{"formula": "Al8 Cu1 Rh2", "sg": "C2/m", "xc": "r²SCAN", "C_abs/V of a small sphere in water (400–700 nm) [μm²/μm³]": 11, "C_abs/V of a small sphere in water (700–1350 nm) [μm²/μm³]": 5.1}
{"formula": "MgZr2N3", "sg": "Pnma", "xc": "r²SCAN", "Zr 4d PDOS per atom integrated over occupied states": 2.3, "Zr 4d-band center vs. E_F (occupied states) [eV]": -4.44, "N 2p PDOS per atom integrated over occupied states": 4.4, "N 2p-band center vs. E_F (occupied states) [eV]": -4.41}
{"formula": "Cu2 Ga1 Gd1 O7 Sr2", "sg": "Ima2", "xc": "r2SCAN+U", "mean Sr Bader volume [Å³]": 16.4, "mean Gd Bader volume [Å³]": 13.6, "mean Cu Bader volume [Å³]": 9.8, "mean Ga Bader volume [Å³]": 9.6, "mean O Bader volume [Å³]": 13.5}
{"formula": "Co1 Ir1 Rh1 Ta1", "sg": "Pmmm", "xc": "r²SCAN", "C44 [GPa]": 208, "C55 [GPa]": 175, "C66 [GPa]": 182}
{"formula": "alpha-La2W2O9", "xc": "r²SCAN", "C45 [GPa]": 5.7, "C46 [GPa]": 3.0, "C56 [GPa]": -1.5}
{"formula": "Hf5 In6 Zr1", "sg": "Cmmm", "xc": "r²SCAN", "mean Bader charge on hafnium atoms [e]": 0.78, "mean Bader charge on zirconium atoms [e]": 0.88, "mean Bader charge on indium atoms [e]": -0.80}
{"formula": "Mo1 Rh6 Zn5", "sg": "Cmmm", "xc": "r²SCAN", "C11 [GPa]": 335, "C12 [GPa]": 115, "C13 [GPa]": 173, "C22 [GPa]": 336, "C23 [GPa]": 173, "C33 [GPa]": 280}
{"formula": "C6H8Ag2N4O6S", "sg": "P-1", "xc": "r2SCAN+rVV10", "electron effective mass along c [m_e]": 1.3, "conduction-band effective mass at 3° to the b direction [m_e]": 35}